DFT results

At the r2SCAN+rVV10 level, antiperovskite Mg$_3$BiN shows a ρ of 5.83 g/cm³, a formation energy with respect to competing phases of -30 meV per atom and a crystal binding energy relative to isolated atoms of 3.22 eV per atom. At the r2SCAN meta-GGA level, U2WRuB8 (Amm2) (no spin) shows a ρ of 11.49 g/cm³, a crystal binding energy relative to isolated atoms of 6.75 eV per atom and a density of states at the Fermi level of 0.736 per eV per atom. At the r2SCAN meta-GGA level, rhombohedral AgBiSe2 (R-3m) shows a ρ of 7.93 g/cm³, a formation energy with respect to competing phases of -2 meV per atom and a crystal binding energy relative to isolated atoms of 2.87 eV per atom. Experiment gives AgBiSe2 (P-3m1) a density of 7.95 g/cm³ (300 K, X-ray density). According to r2SCAN meta-GGA, MoGeSi (P4/nmm) has a ρ of 7.24 g/cm³ and a density of states at the Fermi level of 0.112 per eV per atom. At the r2SCAN meta-GGA level, Nb$_8$S (Amm2, orthorhombic) shows a ρ of 8.14 g/cm³, a formation energy with respect to competing phases of 30 meV per atom, a crystal binding energy relative to isolated atoms of 6.28 eV per atom and a density of states at the Fermi level of 1.05 per eV per atom. According to r2SCAN+rVV10, Zn$_2$GeSiAs$_4$ (I$\bar{4}$, tetragonal) has a ρ of 5.07 g/cm³, a formation energy with respect to competing phases of 0 meV per atom and a crystal binding energy relative to isolated atoms of 3.30 eV per atom. At the r2SCAN meta-GGA level, KBC$_4$N$_4$ (I4$_1$/a, tetragonal) shows a ρ of 1.48 g/cm³, a formation energy with respect to competing phases of 403 meV per atom and a crystal binding energy relative to isolated atoms of 5.69 eV per atom. Measurements on it find a density of 1.479 g/cm³ (tetragonal, calculated from X-ray cell). At the r2SCAN meta-GGA level, Zr(SO$_4$)$_2$ (P$\bar{3}$m1, trigonal) shows a ρ of 3.19 g/cm³ and a crystal binding energy relative to isolated atoms of 5.16 eV per atom. In experiments on Zr(SO4)2 (α, Pnma), the density is 3.68 g/cm³ (single crystal, X-ray density, X-ray diffraction). According to r2SCAN meta-GGA, Ba$_3$Ta$_6$Si$_4$O$_{26}$ (P$\bar{6}$2m, hexagonal) has a ρ of 6.15 g/cm³ and a crystal binding energy relative to isolated atoms of 6.98 eV per atom. At the r2SCAN meta-GGA level, RbB$_5$C (P4/nmm, tetragonal) shows a ρ of 3.46 g/cm³, a formation energy with respect to competing phases of -19 meV per atom and a crystal binding energy relative to isolated atoms of 5.73 eV per atom. At the r2SCAN meta-GGA level, MgSiO$_3$ (Pbcn, orthorhombic) shows a ρ of 3.10 g/cm³, a formation energy with respect to competing phases of 6 meV per atom and a crystal binding energy relative to isolated atoms of 6.04 eV per atom. Experimentally, it has a density of 3.1 g/cm³ (protoenstatite, theoretical (X-ray) density). At the r2SCAN+U level, NiSnF$_6$ (R$\bar{3}$, rhombohedral) shows a ρ of 4.68 g/cm³ and a formation energy with respect to competing phases of -72 meV per atom.